DFT (PBEsol) predicts that Co₂Fe₃ (space group #69) (+1.5% biaxial strain in the (001) plane) has a magnetic moment of 2.2 μB/atom.

DFT (PBEsol) predicts that AlMn₂Sb (space group #4) (+1% uniaxial strain along [001]) has a magnetic moment of 1.1 μB/atom.

RPBE predicts that Co₂Ir (space group #164) (remark: not the ground state) has a magnetic moment of 1.1 μB/atom.

r2SCAN meta-GGA predicts that VSi5C6 (space group P3m1) (spins ferromagnetic) has a magnetic moment of 0.1 μB/atom.

DFT-LDA gives CrHf₂N₅Nb₂ (space group #139) a magnetic moment of 0.2 μB/atom.

DFT (PBEsol) predicts that CeAlSn (space group I41md) (-2.4% biaxial strain in the (001) plane) has a magnetic moment of 0.3 μB/atom.

DFT-LDA predicts that Cu₂MnPbTe₄ (space group #121) (at 4 GPa) has a magnetic moment of 0.4 μB/atom.

PBE+U gives RbMgCoF6 (space group Imma) a magnetic moment of 0.0 μB/atom.